Computed values

| Compound | Case | Method | Remark | E_ads of the reactant (negative if bound) [eV] | Energy of reaction for infinitely separated reactants and products [eV] | ΔEr for the most favorable site identified (isolated reactants → isolated products) [eV] | Reaction energy before product desorption (relative to isolated reactants) [eV] | E_des of the gaseous product [eV] |
|---|---|---|---|---|---|---|---|---|
| low-cristobalite SiO₂(101) carrying 4.9 single silanol (≡Si–OH) sites per nm² | etch step (*NH)SiF2(CH3) + HF(g) → *NH2 + SiF3(CH3)(g) (HF breaking the last Si-N back bond), 1.63 nm² cell | RPBE//r2SCAN+rVV10 | not checked against measurements | -0.22 | -0.85 | -0.89 | -0.79 | -0.06 |